{"compound": "Ge3SSeTe", "space_group": "Cm", "system": "(010) surface, 4.0 Å film", "method": "PBE", "mean distance to the nearest neighbour [Å]": 2.537, "distance between the film's outermost nuclei [Å]": 2.777, "shortest distance between two atoms [Å]": 2.417}